Calculated properties

compound; system; functional; remark; result
gas-phase abstraction Ni(tmeda)Cl2 + OH → Ni(CH3N(CH3)CH2CHN(CH3)CH3)Cl2 + H2O; tmeda: tetramethylethylenediamine; PW6B95-D3(BJ)//ωB97X-D3(BJ); "the same calculation in ωB97M-V missed its lab check on activation energies; spin-contaminated"; activation enthalpy at 298 K relative to the separated reactants on the doublet surface 10.8 kJ mol⁻¹
the gas-phase reaction PtO2 → Pt + O2; -; r2SCAN+rVV10//PBE0-D3(BJ); the same calculation in ωB97M-V missed its lab check on main-group barriers; activation enthalpy at 298 K (one step) 389.1 kJ mol⁻¹
gas-phase reaction BH2(NHMe) → BH + MeNH2; -; ωB97M-V//PBE0-D3(BJ); "not checked against measurements; the saddle lies below the separated products; the program warned about an electronic state"; "enthalpy of activation at 298 K (one step) 444.1 kJ mol⁻¹; one-step activation free energy at 298 K and 1 bar 443 kJ mol⁻¹; one-step activation free energy at 500 K and 1 bar 443 kJ mol⁻¹; one-step activation free energy at 700 K and 1 bar 442 kJ mol⁻¹"
formation of Mo(OH)2Cl3 from MoOCl3 and H2O via gas-phase addition; -; ωB97M-V//ωB97X-D3(BJ); not checked against measurements; activation enthalpy at 298 K relative to the separated reactants on the doublet surface 77.8 kJ mol⁻¹
the gas-phase reaction Ni(CH2CHCH2)Cp → NiHCp + CH2CCH2; -; optB88-vdW//PBE0-D3(BJ); "the same calculation in ωB97M-V missed its lab check on main-group barriers; the saddle lies below the separated products; a bond opens before this saddle, over an unknown barrier; the products need a change of spin"; activation enthalpy at 298 K (one step) 124.0 kJ mol⁻¹
the gas-phase reaction SiH3Cl → SiHCl + H2; -; rev-vdW-DF2//PBE0-D3(BJ); the same calculation in ωB97M-V missed its lab check on main-group barriers; activation enthalpy at 298 K (one step) 229.9 kJ mol⁻¹
gas-phase reaction Ir(EtCp)(chd) → Ir(CH3)(chd) + cyclo[C(CH2)CHCHCHCH]; chd: 1,3-cyclohexadiene; r2SCAN+rVV10//PBE0-D3(BJ); "the same calculation in ωB97M-V missed its lab check on main-group barriers; the saddle lies below the separated products"; activation enthalpy at 298 K (one step) 298.4 kJ mol⁻¹
the gas-phase reaction SiMe(NMe2)3 + NH3 → SiMe(NH2)(NMe2)2 + HNMe2; -; ωB97M-V//PBE0-D3(BJ); "not checked against measurements; the barrier from the reactants' complex may be much higher"; "one-step enthalpic barrier at 298 K, measured from the isolated reactants 150.9 kJ mol⁻¹; G_TS − ΣG(separated reactants) at 298 K and 1 bar, one step 202 kJ mol⁻¹; G_TS − ΣG(separated reactants) at 500 K and 1 bar, one step 236 kJ mol⁻¹; G_TS − ΣG(separated reactants) at 700 K and 1 bar, one step 268 kJ mol⁻¹"
gas-phase reaction In(NMe2)3 + H2O → In(NMe2)2(OH) + HNMe2; -; CCSD(T)//PBE0-D3(BJ); "not checked against measurements; the saddle lies below the separated products; the reactants first form a complex; the barrier from the reactants' complex may be much higher"; one-step enthalpic barrier at 298 K, measured from the isolated reactants -43.2 kJ mol⁻¹
gas-phase reaction WOBr4 + SiH4 → W(O)HBr3 + SiH3Br; -; ωB97M(2)//PBE0-D3(BJ); not checked against measurements; one-step enthalpic barrier at 298 K, measured from the isolated reactants 70.7 kJ mol⁻¹
gas-phase reaction SiCl(CH3)3 + cyclo[OSiH2OSiH2OSiH2OSiH2] → Si(CH3)3(OSiH2OSiH2OSiH2OSiH2Cl); "second reactant: a molecular model of a siloxane ring of four Si; surface modeled: silica"; PBE0-D3(BJ)//ωB97X-D3(BJ); not checked against measurements; enthalpic barrier at 298 K from infinitely separated reactants along the singlet reaction path 133.9 kJ mol⁻¹
gas-phase reaction Hf(N(CH3)2)3Cp + SiH3OH → Hf(N(CH3)2)3(OSiH3) + CpH; "second reactant: a molecular model of a lone silanol, in its smallest model; surface modeled: silica"; PBE0-D3(BJ)//ωB97X-D3(BJ); not checked against measurements; enthalpic barrier at 298 K from infinitely separated reactants along the singlet reaction path 36.9 kJ mol⁻¹
the gas-phase reaction Sn(tBu)(NMe2)3 + NH3 → Sn(tBu)(NH2)(NMe2)2 + HNMe2; -; ωB97M-V//PBE0-D3(BJ); "not checked against measurements; the barrier from the reactants' complex may be much higher"; "one-step enthalpic barrier at 298 K, measured from the isolated reactants 43.1 kJ mol⁻¹; G_TS − ΣG(separated reactants) at 298 K and 1 bar, one step 93 kJ mol⁻¹; G_TS − ΣG(separated reactants) at 500 K and 1 bar, one step 126 kJ mol⁻¹; G_TS − ΣG(separated reactants) at 700 K and 1 bar, one step 157 kJ mol⁻¹"
gas-phase reaction Al(CH3CH(CH3)O)(CH3)2 → AlH(CH3)2 + CH3C(CH3)O; -; ωB97M(2)//PBE0-D3(BJ); "the same calculation in ωB97M-V missed its lab check on main-group barriers; the saddle lies below the separated products"; activation enthalpy at 298 K (one step) 137.3 kJ mol⁻¹
ligand redistribution Rh(CH2CHCH2)3(g) + SiH2Cl2(g) → RhH(CH2CHCH2)2(g) + SiHCl2CH2CHCH2(g); -; r2SCAN-D4//ωB97X-D3(BJ); "not checked against measurements; part of the path wasn't followed, so the barrier may be higher"; enthalpic barrier at 298 K from infinitely separated reactants along the singlet reaction path 74.5 kJ mol⁻¹
gas-phase reaction NiCp2 + NH3 → NiCp(NH2) + CpH; -; ωB97M(2)//PBE0-D3(BJ); "not checked against measurements; the barrier from the reactants' complex may be much higher"; one-step enthalpic barrier at 298 K, measured from the isolated reactants 168.4 kJ mol⁻¹
gas-phase reaction RuF5 + H2 → RuHF4 + HF; -; ωB97M(2)//PBE0-D3(BJ); "not checked against measurements; oxidative addition wasn't searched"; one-step enthalpic barrier at 298 K, measured from the isolated reactants 48.1 kJ mol⁻¹
gas-phase reaction Se(OEt)2 → Se(OH)(OEt) + C2H4; -; PBE0-D3(BJ); not checked against measurements; "enthalpy of activation at 298 K (one step) 234.6 kJ mol⁻¹; molar entropy of activation for one step at 298 K and 1 bar 9 J/(mol K)"
gas-phase formation of W(HCOO)F5 and HF from WF6 and HCOOH by protonolysis; -; r2SCAN-D4//ωB97X-D3(BJ) (ωB97X-V for some structures); the same calculation in ωB97M-V missed its lab check on activation energies; enthalpic barrier at 298 K from infinitely separated reactants along the singlet reaction path 53.0 kJ mol⁻¹
the gas-phase ligand exchange MoO2Br2 + Al(CH3)3 → MoO2(CH3)Br + Al(CH3)2Br; -; PW6B95-D3(BJ)//ωB97X-D3(BJ); "not checked against measurements; the saddle lies below the separated products"; enthalpic barrier at 298 K from infinitely separated reactants along the singlet reaction path -43.8 kJ mol⁻¹
gas-phase reaction SiMe3(NEt2) + HF → SiMe2F(NEt2) + CH4; -; PBE0-D3(BJ); "not checked against measurements; the barrier from the reactants' complex may be much higher"; "one-step enthalpic barrier at 298 K, measured from the isolated reactants 124.9 kJ mol⁻¹; ΔS‡ (298 K, 1 bar), one step, relative to separated reactants -161 J/(mol K)"
gas-phase reaction HF + Si(OSiH3)3 → H + SiF(OSiH3)3; "second reactant: a molecular model of an E′ centre, which is a threefold Si with an unpaired electron; surface modeled: silica"; PW6B95-D3(BJ)//ωB97X-D3(BJ); not checked against measurements; activation enthalpy at 298 K relative to the separated reactants on the doublet surface 45.7 kJ mol⁻¹
gas-phase reaction Ge(acac)2 + H2O → Ge(OH)(acac) + Hacac; acac: acetylacetonato; CCSD(T)//ωB97M-V; "not checked against measurements; the barrier from the reactants' complex may be much higher"; one-step enthalpic barrier at 298 K, measured from the isolated reactants 38.5 kJ mol⁻¹
gas-phase reaction GaCl2(StBu) → GaCl2(SH) + Me2C=CH2; -; ωB97M(2)//PBE0-D3(BJ); not checked against measurements; enthalpy of activation at 298 K (one step) 208.3 kJ mol⁻¹
gas-phase reaction Al(OMe)3 + H2O → Al(OH)(OMe)2 + MeOH; -; ωB97M(2)//PBE0-D3(BJ); "not checked against measurements; the saddle lies below the separated products; the reactants first form a complex; the barrier from the reactants' complex may be much higher"; one-step enthalpic barrier at 298 K, measured from the isolated reactants -55.2 kJ mol⁻¹
gas-phase reaction P(iPr)3 → PH(iPr)2 + propene; -; ωB97M-V//PBE0-D3(BJ); not checked against measurements; "enthalpy of activation at 298 K (one step) 302.2 kJ mol⁻¹; one-step activation free energy at 298 K and 1 bar 301 kJ mol⁻¹; one-step activation free energy at 500 K and 1 bar 300 kJ mol⁻¹; one-step activation free energy at 700 K and 1 bar 300 kJ mol⁻¹"
gas-phase reaction OsCp2 + HF → OsCpF + CpH; -; CCSD(T)//PBE0-D3(BJ); "not checked against measurements; the saddle lies below the separated products; the barrier from the reactants' complex may be much higher"; one-step enthalpic barrier at 298 K, measured from the isolated reactants 207.2 kJ mol⁻¹
the gas-phase reaction SnEtCl3 → SnHCl3 + C2H4; -; ωB97M-V//PBE0-D3(BJ); not checked against measurements; "enthalpy of activation at 298 K (one step) 313.0 kJ mol⁻¹; one-step activation free energy at 298 K and 1 bar 318 kJ mol⁻¹; one-step activation free energy at 500 K and 1 bar 320 kJ mol⁻¹; one-step activation free energy at 700 K and 1 bar 322 kJ mol⁻¹"
formation of Mo(OH)2I2 from MoO2I2 and H2 via gas-phase addition; -; PW6B95-D3(BJ)//ωB97X-D3(BJ); not checked against measurements; enthalpic barrier at 298 K from infinitely separated reactants along the singlet reaction path 212.9 kJ mol⁻¹
gas-phase Si2H6 activation by Rh(CH2CHCH2)(CO) through oxidative addition to yield Rh(CH2CHCH2)(SiH3)2(CO); -; ωB97M-V//ωB97X-D3(BJ); this method missed its lab check on activation energies; enthalpic barrier at 298 K from infinitely separated reactants along the singlet reaction path -126.5 kJ mol⁻¹
the gas-phase reaction W(CH3)6 → W(CH2)(CH3)4 + CH4; -; rev-vdW-DF2//PBE0-D3(BJ); the same calculation in ωB97M-V missed its lab check on main-group barriers; activation enthalpy at 298 K (one step) 124.0 kJ mol⁻¹
gas-phase silyl group transfer between SiH(CH3)3 and SiH4 producing CH3Si(CH3)2SiH3 and H2; -; PBE0-D3(BJ)//ωB97X-D3(BJ); not checked against measurements; enthalpic barrier at 298 K from infinitely separated reactants along the singlet reaction path 275.4 kJ mol⁻¹